{"formula": "beta-Ga2O3", "case": "Fe_Ga-Li_Ga associate, charge +1, spin 3, on the Ga site with 4 O at a mean 1.84 Å and the Ga site with 6 O at a mean 2.00 Å, about C1 symmetry", "xc": "PBEsol on HSE06 geometries", "remark": "not a gapped ground state in this method", "total iron spin population [electrons]": 3.14, "total gallium spin population [electrons]": 0.02, "total lithium spin population [electrons]": 0.00, "total oxygen spin population [electrons]": 2.84}